| formula | space group | case | functional | remark | result |
|---|---|---|---|---|---|
| 2H-AlN | - | nearest-neighbor Be$_{\mathrm{Al}}$–Si$_{\mathrm{Al}}$ pair, charge +1, spin 1/2, about Cs symmetry, nucleus: Al with 4 N at 1.89 to 1.90 Å, 2.84 Å from the atom with the most spin | HSE06 hybrid DFT | the isotropic part lacks core polarization | ²⁷Al isotropic hyperfine coupling constant 6.60 MHz; ²⁷Al anisotropic hyperfine constant b (A∥ = a + 2b) 0.40 MHz |
| subsurface interstitial H under the stepped Mo(321) surface | - | 1.8 H atoms/nm², most stable site 2.15 to 4.3 Å deep | r2SCAN+rVV10 on rescaled rev-vdW-DF2 geometries | - | dissolution energy of hydrogen (reference: 0.5 H$_2$ gas, negative means exothermic) 0.51 eV |
| bare monoclinic ZrO2(-111) | - | Zr atom (bonded to 4 N, and to 2 O of the surface) of intact adsorbed Zr(NMe2)4, coverage 0.75 per nm² | PBEsol ΔSCF on r2SCAN+rVV10 geometries | not checked against measurements; at best metastable, as a reacted form is lower; less sure for a transition metal in a compound | Zr 3d5/2 binding energy shift referenced to Zr bonded to 4 N in gas-phase tetrakis(dimethylamido)zirconium 0.42 eV |
| wurtzite ZnO | P6$_3$mc, #186 | nearest-neighbor Li$_{\mathrm{Zn}}$–V$_{\mathrm{O}}$ pair, charge 0, spin 1/2, about Cs symmetry, nucleus: O with 4 Zn at 1.94 to 1.99 Å, 1.94 Å from the atom with the most spin, mean of 2 alike, the higher in isotropic coupling's size of 2 such | r2SCAN on HSE06 geometries | this charge is never the stable one | nuclear quadrupole coupling constant of ¹⁷O -0.76 MHz; ∫(ρ↑ − ρ↓) dV over the atom's Voronoi cell 0.035 electrons |
| low quartz (SiO$_2$) | - | nearest-neighbor Mg$_{\mathrm{Si}}$–Li$_{\mathrm{i}}$ pair, spin-polarized, total moment 2 μB at charge state +1 and 1 μB at charge state 0 | r2SCAN meta-GGA | the spin is unsure; such energies were too low in their lab check | classical (Franck-Condon) emission energy for radiative electron capture at charge +1 5.60 eV; optical ionization energy (vertical) for hole detrapping from charge +1 1.01 eV |
| hydroxylated α-Al$_2$O$_3$ (0001) with a bridging OH density of 15.3 nm⁻² | - | reaction O-AlH2(NMe3)* + H2O → O-AlH(OH)(NMe3)* + H2 (co-reactant's ligand exchange; following O-H* + AlH3(NMe3) → O-AlH2(NMe3)* + H2; the grafted Al is bonded to one O and one OH of the surface), 1.37 nm² supercell | HSE06-D3(BJ)//r2SCAN+rVV10 | - | position of the reacted slab's lowest empty electronic state relative to E$_{vac}$ after release of any product gas -0.68 eV |
| ZnO (wurtzite), Ca content 41.7% of cation sites | - | σ = 0, Zn$_{28}$Ca$_{20}$O$_{48}$ SQS (one configuration), lowest path found for P reversal of 48 f.u., no constraint on the path | r2SCAN meta-GGA | not checked against measurements | activation barrier for ferroelectric switching 19.3 meV per formula unit |
| amorphous indium gallium zinc oxide with an atomic ratio of In:Ga:Zn = 3:1:2 | - | Zn atom (bonded to 4 O; 2.45 Å from the defect) at interstitial H (charge +1; as a hydroxyl; nearest metals Zn at 2.4 Å, Zn at 2.5 Å, Zn at 2.7 Å, Zn at 2.8 Å and Ga at 3.1 Å) | r2SCAN meta-GGA | not checked against measurements; a learned potential made the glass; without the cell's charged background, about 0.2 eV higher per unit of positive charge; with the core hole its sign may differ | Zn 1s BE shift (initial state only) vs. mean Zn BE of the defect-free film 0.28 eV; ΔE$_B$(Zn 1s, initial state) with respect to the same site in the defect-free cell 0.03 eV |
| amorphous indium gallium zinc oxide with an atomic ratio of In:Ga:Zn = 4:1:1 | - | O atom (bonded to 3 In; 3.03 Å from the defect) at an O vacancy (charge +2; the missing O was bonded to 3 In and 1 Ga; nearest metals Ga at 2.3 Å, In at 2.6 Å, In at 2.6 Å, In at 2.6 Å and Zn at 2.7 Å) | r2SCAN meta-GGA | such values missed their lab check; a learned potential made the glass | oxygen-17 quadrupolar coupling C_Q 4.93 MHz; EFG tensor asymmetry 0.49 |
| cuprite Cu$_2$O | - | Cl$_{\mathrm{O}}$ defect, spin-polarized, total moment 0 μB at charge state +1 and 1 μB at charge state 0 | DD-r2SCAN | it has rearranged away from the named sites; one charge is never the lowest (negative U); one vibration describes it poorly; such values missed their lab check | Huang-Rhys parameter for charge state +1, from the relaxed geometry of charge state 0 58; effective phonon energy at charge +1, +1/0 configuration coordinate 14 meV; effective phonon energy at charge 0, +1/0 configuration coordinate 17 meV; full width at half maximum of the emission band at 0 K for hole capture at charge 0 0.15 eV |
| MoP | P-6m2 | Hf migration by the vacancy mechanism, on Mo's site, paired with a vacancy of Mo | r2SCAN meta-GGA | not checked against measurements; a structure wasn't relaxed in its final electronic state; a saddle isn't fully relaxed; activation energies built on it missed their lab check | activation energy for migration within the (001) plane 4.02 eV; upper limit on the migration energy for diffusion in all three dimensions 5.39 eV; highest transition-state energy among the impurity hops, referenced to the ground-state impurity–vacancy complex 3.07 eV |
| amorphous In-Ga-Zn oxide (In:Ga:Zn = 1:3:6) | - | O atom (bonded to 2 Ga and 1 Zn; 3.02 Å from the defect) at an O vacancy with one H 2.3 Å away (charge -1; as H on metal; the missing O was bonded to 1 Ga and 3 Zn; the metals nearest to the vacant site are Ga at 1.5 Å, Zn at 1.7 Å, Zn at 1.7 Å, Zn at 2.6 Å and In at 3.4 Å) | HSE06 on r2SCAN geometries | such values missed their lab check; a learned potential made the glass; metals trap two of the electrons, and in HSE06 such forms are almost never as stable as charge +1 | oxygen-17 quadrupolar coupling C_Q 4.79 MHz |
| Aurivillius-phase SrBi$_2$Ta$_2$O$_9$ | Cmc2$_1$, #36 | P$_{\mathrm{O}}$ defect, Wyckoff 8b site, 1-fold coordinated by Ta, mean neighbour distance 1.89 Å | r2SCAN with HSE06 band edges | an unsure finite-size correction; the host's gap is unsure; this method missed its lab check | charge-state transition level (7+/-) referenced to the VBM 3.17 eV; charge-state transition level (7+/-) under the CBM 0.60 eV |
| InSb | F-43m | in shear on (111) along [1-10], other stresses relaxed | r2SCAN meta-GGA | - | stored elastic energy under 21% shear deformation 79.2 meV atom⁻¹; stored elastic energy under 24.5% shear deformation 103.9 meV atom⁻¹; stored elastic energy under 28% shear deformation 130.0 meV atom⁻¹; stored elastic energy under 31.5% shear deformation 156.6 meV atom⁻¹; stored elastic energy under 35% shear deformation 182.4 meV atom⁻¹ |
| amorphous indium zinc oxide with an atomic In:Zn ratio of 1:5 | - | Zn atom (bonded to 4 O; 2.32 Å from the defect) at an O vacancy (charge +2; the missing O was bonded to 1 In and 2 Zn; nearest metals In at 2.1 Å, Zn at 2.3 Å, Zn at 2.4 Å, Zn at 3.1 Å and Zn at 3.1 Å) | r2SCAN meta-GGA | such values missed their lab check; a learned potential made the glass; the sign means little, as η is near 1 | ⁶⁷Zn quadrupolar coupling constant C_Q 31.3 MHz; EFG tensor asymmetry 0.90 |
| an N vacancy near the interface of Al2SiO5 on GaN(0001) | - | 1.5 Å into the GaN from interface 1, the Ga face, (0001), of GaN against Al2SiO5, at a site bonded to 4 Ga | HSE06 hybrid DFT | one site in one model; shallow levels aren't counted; the defect moves or rebonds away from this site; includes a wider rearrangement of the stack | stable defect charge at E$_F$ − E$_V$ = 0, with E$_V$ that of GaN 3 e; stable defect charge state at E$_F$ = E$_C$ of GaN -1 e |
| polar orthorhombic HfO$_2$ | Pca2$_1$, #29 | N$_{\mathrm{O}}$ defect, on O bonded to 3 Hf at 2.10 Å on average, magnetization 1 μB per cell at charge +2 and 0 μB per cell at charge +1, not the lowest-energy form at charge +1 | HSE06 hybrid DFT | - | ΔQ (+2/+1) 2.75 amu^½ Å; largest shift in atomic position between the relaxed +2 and +1 charge states 0.21 Å |
| reaction Ni(acac)2(g) + 3 O2(g) → Ni(s) + 10 CO(g) + 7 H2(g) | - | acac: acetylacetonate | RPBE//rev-vdW-DF2 | this method missed its lab check, putting depositions too far uphill | reaction energy without zero-point or thermal corrections 0.17 eV; reaction free energy ΔG(T = 200 °C, p$_i$ = 1 bar for each gas) -10.67 eV; reaction free energy ΔG(T = 300 °C, p$_i$ = 1 bar for each gas) -12.53 eV; reaction free energy ΔG(T = 400 °C, p$_i$ = 1 bar for each gas) -14.39 eV |
| SiH$_2$I$_2$ on unpassivated MgO(100) | - | intact molecule, surface coverage 0.71 nm^-2 | r2SCAN+rVV10 | - | energy cost of deforming the surface to its adsorbed geometry 0.97 eV; E(adsorbate in adsorbed geometry) − E(relaxed free adsorbate) 2.50 eV; interaction energy between the deformed adsorbate and the deformed surface -4.94 eV; adsorption energy contribution from nonlocal vdW correlation -0.39 eV; zero-point energy change upon adsorption (ΔZPE) 0.05 eV; highest adsorbate harmonic frequency 2076 cm^-1 |
| amorphous In-Ga oxide (In:Ga = 1:5) | - | O atom (bonded to 3 Ga; 3.43 Å from the defect) at interstitial H (charge -1; as a hydroxyl; nearest metals Ga at 2.6 Å, In at 2.7 Å, Ga at 2.8 Å, Ga at 3.1 Å and Ga at 3.2 Å) | HSE06 on r2SCAN geometries | such values missed their lab check; a learned potential made the glass; metals trap two of the electrons, and in HSE06 such forms are almost never as stable as charge +1; includes a lasting rearrangement of the glass | oxygen-17 quadrupolar coupling C_Q 6.47 MHz |
| second transition state in the aqueous oxidation of the Ge-Si bond of Ge(OH)F2-SiH3 (a cluster model of SiGe) by peracetic acid | - | 3 further explicit waters, etchant at 1 mol/L, multistep oxidation; at this point: 2 H transfers | ωB97M-V/SMD//B3LYP-D4 | - | IAO atomic charge at the Ge centre 0.92 e; IAO partial charge of the leaving silicon atom 1.01 e |
| Cl substituting for Sc at the metastable form of the coincidence interface of Al3Sc(111) with N-terminated wurtzite AlN(000-1) | - | substituting for Sc 1.3 Å from the interface plane, one solute atom per 1.16 nm², matched at 4:13 surface cells, rotated by 13.9°, AlN strained by 3.2% and 3.2% | r2SCAN meta-GGA | not checked against measurements; an idealized interface, with no sites tried inside the AlN; the clean interface may be only metastable; the solute relaxes over 1 Å off that site | energy change on moving the solute from a substitutional site in bulk Al$_3$Sc to the segregation site -3.82 eV |
| Ru at the Σ7 (321)[-111] symmetric tilt grain boundary in fcc Rh | - | 1.23 solute atoms per nm² | DFT (PBEsol) | the same calculation in r2SCAN missed its lab check | most negative segregation energy among the sites, from the most stable site in bulk Rh (negative = attractive) -0.03 eV |
| the gas-phase insertion Ni(tmeda)Cl2 + SiF2 → Ni(SiClF2)(tmeda)Cl | - | tmeda: tetramethylethylenediamine | collision theory for hard spheres 5 Å across | not checked against measurements; no saddle was found, and the real rate may be far lower; needs a change of spin, so may be far slower; may be far slower at low pressure | upper-bound log10 k$_{inf}$ (triplet pathway, T = 100 °C, k$_{inf}$ in cm3 molecule-1 s-1) -9.5; upper-bound log10 k$_{inf}$ (triplet pathway, T = 200 °C, k$_{inf}$ in cm3 molecule-1 s-1) -9.5; upper-bound log10 k$_{inf}$ (triplet pathway, T = 300 °C, k$_{inf}$ in cm3 molecule-1 s-1) -9.4; upper-bound log10 k$_{inf}$ (triplet pathway, T = 400 °C, k$_{inf}$ in cm3 molecule-1 s-1) -9.4 |